[r²SCAN] Au2 Pt3 (P-3m1), +2% (11-20) biaxial strain: volume = 16.5 A^3/atom
[EAM (force field)] D03-ordered triiron aluminide: volume = 12.5 A^3/atom
[LDA] Au2 Pt1 Zn3 (P4/mmm): volume = 14.5 A^3/atom
[MACE-MPA-0 (machine-learned potential)] Cu3 Nb1 Ti2 (P-6m2): volume = 15.0 A^3/atom
[HSE06] PdCu7 (Fm-3m): volume = 12.4 A^3/atom
[PET-MAD-S 1.6 (machine-learned potential)] Al1 Cl6 Cs2 Li1 (Fm-3m), at 1 gigapascals: volume = 24.8 A^3/atom
[MACE-MPA-0 (machine-learned potential)] LaRuAsO (P4/nmm): volume = 17.7 A^3/atom
[SCAN+rVV10] Ge1 Sb1 Te3 (R3m): volume = 29.8 A^3/atom
[rVV10] Gd2In2Se5S (Cm): volume = 29.3 A^3/atom
[PBEsol] SrCaBi2O6 (R3), -1.5% biaxial strain in the (10-10) plane: volume = 14.9 A^3/atom
[PET-OMat-S (machine-learned potential)] Al3 Pd4 (Immm): volume = 15.0 A^3/atom
[PET-OMat-S (machine-learned potential)] manganese hexafluorotitanate (R-3): volume = 15.7 A^3/atom